Calculated properties

r²SCAN+rVV10 run on Al3Co3NbTa in No. 99, neutral Al vacancy (12-fold site), 32-atom simulation cell, with respect to the elemental phases (remark: doubtful: it includes the strain energy of another functional's geometry) finished: formation energy E_f = 2.45 eV
DFT (PBEsol) run on Ba2SnTe3 in No. 164, neutral Sn vacancy, 24-atom simulation cell, with respect to the elemental phases finished: formation energy E_f = 2.49 eV
DFT-LDA run on CsCuSe3U in No. 63, neutral Se vacancy (4-fold site), 36-atom simulation cell, with respect to the elemental phases (remark: doubtful: it includes the strain energy of another functional's geometry) finished: formation energy E_f = 4.13 eV
HSE06 hybrid DFT run on Na2ThF6 in P-31m, neutral Na vacancy, 27-atom cell, from the pure elements (remark: doubtful: it includes the strain energy of another functional's geometry) finished: formation energy E_f = 8.34 eV
DFT-LDA run on GaAl3Sb4 in P3m1, neutral Sb-on-Ga antisite, 32-atom cell, from the pure elements (remark: doubtful: it includes the strain energy of another functional's geometry) finished: formation energy E_f = 1.47 eV
DFT (PBEsol) run on MnPd3Pt4 in No. 139, neutral antisite Pt on the Mn sublattice, 32-atom simulation cell, with respect to the elemental phases finished: formation energy E_f = 1.17 eV
PET-OMat-S (machine-learned potential) run on BaS3Sr2 in No. 164, neutral Ba vacancy, 24-atom simulation cell, with respect to the elemental phases finished: formation energy E_f = 6.74 eV
MACE-MPA-0 (machine-learned potential) run on ordered MnP0.5As0.5 in No. 31, neutral antisite P on the Mn sublattice (site 2 of 2), 32-atom simulation cell, with respect to the elemental phases finished: formation energy E_f = 2.31 eV
HSE06 hybrid DFT run on K2P3 in No. 69, neutral P self-interstitial, 30-atom simulation cell, P-rich chemical potentials finished: formation energy E_f = 1.15 eV
DFT (PBEsol) run on AgGaSe2O8 in C2/m, neutral O vacancy (site 1 of 3), 48-atom cell, from the pure elements finished: formation energy E_f = 0.78 eV
r2SCAN meta-GGA run on LiLa2FeO6 in R-3, neutral O interstitial, 40-atom cell, from the pure elements (remark: not the ground state) finished: formation energy E_f = 1.94 eV
HSE06 hybrid DFT run on TiNb2WC2 in Pm, neutral C vacancy (next to 2 Nb, 1 Ti and 3 W), 24-atom cell, from the pure elements (remark: doubtful: it includes the strain energy of another functional's geometry) finished: formation energy E_f = 2.98 eV
r²SCAN+SOC run on ordered Sn0.3Ge0.7 in No. 44, neutral Ge vacancy (site 3 of 7), 30-atom simulation cell, Sn-rich chemical potentials (remark: doubtful: it includes the strain energy of another functional's geometry) finished: formation energy E_f = 2.66 eV
r²SCAN+D3(BJ)-ATM run on Ba4Nb3O12Sc in No. 229, neutral O vacancy (next to 1 Nb and 1 Sc), 40-atom simulation cell, with respect to the elemental phases finished: formation energy E_f = 6.86 eV
SevenNet-0 (machine-learned potential) run on Fe9Hf2Zr in No. 166, neutral Hf vacancy, 36-atom simulation cell, with respect to the elemental phases finished: formation energy E_f = 3.23 eV
r²SCAN+D3(BJ) run on S2Se2SnTi in No. 164, neutral Se vacancy, 54-atom simulation cell, with respect to the elemental phases finished: formation energy E_f = 1.50 eV
r²SCAN+SOC run on CaHg2 in No. 191, neutral Hg vacancy, 36-atom simulation cell, Hg-rich chemical potentials (remark: doubtful: it includes the strain energy of another functional's geometry) finished: formation energy E_f = 1.37 eV
DFT (PBEsol) run on Ba2CaO6Ta in No. 12, neutral Ba vacancy, 30-atom simulation cell, with respect to the elemental phases finished: formation energy E_f = 9.04 eV
optPBE-vdW run on HgYb in No. 221, neutral Yb vacancy, 32-atom simulation cell, Yb-rich chemical potentials (remark: doubtful: it includes the strain energy of another functional's geometry) finished: formation energy E_f = 1.96 eV
r2SCAN meta-GGA run on AgGa2La2 in No. 12, neutral Ga vacancy (9-fold site), 30-atom simulation cell, with respect to the elemental phases finished: formation energy E_f = 1.97 eV
SevenNet-0 (machine-learned potential) run on Al6As3P2Sb in No. 25, neutral Al vacancy (site 6 of 6), 24-atom simulation cell, with respect to the elemental phases finished: formation energy E_f = 1.68 eV
r2SCAN meta-GGA run on PdPt3Se8, neutral antisite Pt on the Pd sublattice in a sheet, 48-atom simulation cell, with respect to the elemental phases finished: formation energy E_f = -0.50 eV
DFT (PBEsol) run on InGaAlP3 in Cc, neutral P-on-Al antisite, 36-atom cell, from the pure elements finished: formation energy E_f = 2.94 eV
r2SCAN meta-GGA run on V3Rh5 in Amm2, neutral Rh vacancy (site 1 of 3), 32-atom cell, Rh-rich finished: formation energy E_f = 1.99 eV
HSE06 hybrid DFT run on Au4Cu in I4/mmm, neutral Au vacancy (next to 8 Au and 4 Cu), 25-atom cell, Au-rich (remark: doubtful: it includes the strain energy of another functional's geometry) finished: formation energy E_f = 0.89 eV
DFT-LDA run on GaMgS4Y in No. 74, neutral antisite Mg on the Ga sublattice, 28-atom simulation cell, with respect to the elemental phases (remark: doubtful: it includes the strain energy of another functional's geometry) finished: formation energy E_f = -0.46 eV
SevenNet-0 (machine-learned potential) run on MgZr2Pd9 in P4/mmm, neutral Mg-on-Pd antisite (site 2 of 4), 24-atom cell, from the pure elements finished: formation energy E_f = 0.45 eV
r2SCAN meta-GGA run on Ta3Nb in P4/mmm, neutral Ta vacancy (next to 8 Ta), 32-atom cell, Ta-rich finished: formation energy E_f = 3.06 eV
r²SCAN+SOC run on N8Nb3TiZr3 in No. 166, neutral Zr vacancy, 30-atom simulation cell, with respect to the elemental phases (remark: doubtful: it includes the strain energy of another functional's geometry) finished: formation energy E_f = 3.49 eV
BLYP run on Ta3Mo2 in I4/mmm, neutral Mo vacancy, 25-atom cell, Mo-rich (remark: doubtful: it includes the strain energy of another functional's geometry) finished: formation energy E_f = 2.36 eV
r2SCAN meta-GGA run on BaMg6Zn4 in P-6m2, neutral Mg-on-Zn antisite (8-fold site), 33-atom cell, from the pure elements finished: formation energy E_f = 0.51 eV
r2SCAN meta-GGA run on Ba2Cu2Se5Th in No. 12, neutral antisite Cu on the Se sublattice (site 1 of 3), 30-atom simulation cell, with respect to the elemental phases finished: formation energy E_f = 4.34 eV